[transition-state theory on r²SCAN+rVV10 with PBEsol's prefactor] a single Sb adatom at a close-packed step of Rh(100) (remark: this method missed its lab check on barriers; the program warned about an electronic state; the slab's magnetism may be an artefact): hop frequency per pathway for crossing the descending step at 25 °C = 1.7e-12 s⁻¹, hop frequency per pathway for crossing the descending step at 100 °C = 1.2e-07 s⁻¹, hop frequency per pathway for crossing the descending step at 250 °C = 0.043 s⁻¹, hop frequency per pathway for crossing the descending step at 400 °C = 51 s⁻¹
[transition-state theory on PBEsol] adsorbed Nb monomer at a type-B step (triangular microfacet) on Ru(0001) (remark: the same calculation in r2SCAN+rVV10 missed its lab check on barriers): hop frequency per pathway for crossing the descending step at 25 °C = 1.8e-05 s⁻¹, hop frequency per pathway for crossing the descending step at 100 °C = 0.049 s⁻¹, hop frequency per pathway for crossing the descending step at 250 °C = 410 s⁻¹, hop frequency per pathway for crossing the descending step at 400 °C = 60000 s⁻¹
[transition-state theory on r²SCAN+rVV10] a single Al adatom at a B step (with a triangular microfacet) of Ir(111) (remark: this method missed its lab check on barriers; the program warned about an electronic state): hop frequency per pathway for crossing the descending step at 25 °C = 3.4e+07 s⁻¹, hop frequency per pathway for crossing the descending step at 100 °C = 3.5e+08 s⁻¹, hop frequency per pathway for crossing the descending step at 250 °C = 5e+09 s⁻¹, hop frequency per pathway for crossing the descending step at 400 °C = 2.2e+10 s⁻¹